Computed values

HISS run on Sc2Te3 (#70), (001) slab, 18.2 Å slab finished: conduction band minimum below the vacuum level = 4.22 eV
BEEF-vdW run on B2 ZrCo (#221), v(Co)^{0} center, periodic cell with 32 atoms (remark: not the ground state) finished: near-Fermi-level density of states (DOS, window half-width ≈ 0.4 eV) = 0.976 states/eV per atom, DOS spin polarization near E_F = 20.63 %, M_tot per cell = 12.9 Bohr magnetons, highest spin moment of any atom = 1.184 Bohr magnetons
HSE12s run on RbBrF2 (#166), (11-20) slab, 9.1 Å slab finished: computed bandgap = 4.97 eV
PBEsol run on Co3NiP4 (Pm), neutral Ni vacancy, 32-atom cell finished: near-Fermi-level density of states (DOS, window half-width ≈ 0.4 eV) = 0.504 states/eV per atom